Computed values

PBEsol on HSE06 geometries run on C-type Y2O3, substitutional Sc on the Y site (ScY), charge +1, spin 1/2, on the Y site with 6 O at a mean 2.28 Å, about C1 symmetry, nucleus: Sc with 6 O at 2.07 to 2.29 Å, part of the defect, 2.29 Å from the atom with the most spin (remark: not checked against measurements) finished: quadrupole coupling eQVzz/h of ⁴⁵Sc = -21.8 MHz